First-principles data

Q: What does RPBE give for one Zn adatom at the triangular-microfaceted B step of the Hf(0001) surface (remark: the same calculation in r2SCAN+rVV10 missed its lab check on barriers; the program warned about an electronic state)?
A: The Ed for hopping along the lower side of the step edge is 0.406 eV, the step-down diffusion barrier via the hopping mechanism, relative to the upper-edge site is 0.529 eV and the EES (hopping), descent saddle relative to terrace saddle is 0.379 eV.

Q: What does r2SCAN+rVV10 give for a single Zr adatom at a close-packed step of Pt(100) (remark: this method missed its lab check on barriers; the adatom is metastable, as it's lower once it enters or rearranges the surface)?
A: The Ed for hopping along the lower side of the step edge is 0.829 eV.

Task: estimate the PBEsol result for a single Fe adatom at an A step (with a square microfacet) of Zn(0001) (remark: the same calculation in r2SCAN+rVV10 missed its lab check on barriers; the adatom is metastable, as it's lower once it enters or rearranges the surface; it may sink or react before it hops).
Answer: Ed for hopping along the lower side of the step edge 0.035 eV